First-principles data

compound & functional & W–C bond distance (reacting bond, first reactant) [Å] & W–C Mayer bond order in the first reactant (reacting bond) & q_Hirshfeld(W) in the first reactant [e] & d(Zn–C) of the reacting bond in the second reactant [Å] & MBO(Zn–C) for the reacting bond in the second reactant & zinc partial charge in reactant 2 (Hirshfeld scheme) [e] \\
\hline
gas-phase ligand-exchange reaction W(CH₃)₆ + Zn(C₂H₅)₂ → W(C₂H₅)(CH₃)₅ + Zn(C₂H₅)(CH₃) & ωB97X-D3(BJ) & 2.13 & 1.09 & 0.64 & 1.96 & 0.97 & 0.48 \\